According to LDA (VWN), the Fe$_\text{Zn}$ defect (site 3 of 3) in Zn$_{6}$MgO$_{7}$ (I$\bar{4}$m2) (16.7% Fe doping) (remark: doubtful: the moment doesn't fit the electron count, so bands are partly filled on this k-mesh) has a net spin magnetic moment per cell of 4.158 μ_B and a largest atomic spin magnetic moment of 3.448 μ_B.